Calculated properties

At the r2SCAN+rVV10 level, 3-atom Ru cluster on α-SiO2(101) (cristobalite) with a surface F density of 4.9 nm⁻² (lowest-energy 2D structure, lying flat) shows a shortest Ru-Ru bond length in the cluster of 2.31 angstrom, a minimum distance to surface F atoms of 2.15 angstrom, a qB(cluster) of 0.33 e, a Σm_Hirshfeld over the cluster atoms (spin only) of 6.0 μ_B and an adhesion energy relative to the free cluster frozen in its supported geometry (positive = bound) of 1.13 eV.